LAK on r2SCAN geometries run on a-InGaZnO4 (cooling rate 270 K/ps), O atom (bonded to 1 In, 1 Ga and 1 Zn at 1.86 to 2.09 Å), non-defective cell, melt-quench realization 1 (remark: such values missed their lab check; a learned potential made the glass) finished: oxygen-17 quadrupolar coupling C_Q = 5.05 MHz